DFT results

According to r2SCAN meta-GGA, Ca5Ga2P4 (Cmce, no. 64) (under 2 GPa) has a volume of 26 Å³/atom. At the r2SCAN meta-GGA level, Fr5BrClI3 (P1) (P1 order with 40% unlike pairs) shows a volume of 56 Å³/atom. According to HSE06 hybrid DFT, Co2Sn5Y4 (C2/m, no. 12) (ε_biax = +1% in the (010) plane) has a volume of 23 Å³/atom. According to SevenNet-l3i5+D3(BJ) (machine-learned potential), NbO4Rb3 (I-42m, no. 121) (ε_biax = +1.5% in the (100) plane) has a volume of 25 Å³/atom. At the PET-OMat-S (machine-learned potential) level, O4WY (I41/a, no. 88) shows a volume of 13 Å³/atom. According to AM05, AsBiLa2 (P4/mmm, no. 123) (under 2 GPa) has a volume of 31 Å³/atom. According to vdW-DF-cx, Ca3N3Nb (Cmcm, no. 63) has a volume of 17 Å³/atom. At the MACE-MPA-0 (machine-learned potential) level, AgCu2F8Sc (I-4, no. 82) shows a volume of 13 Å³/atom.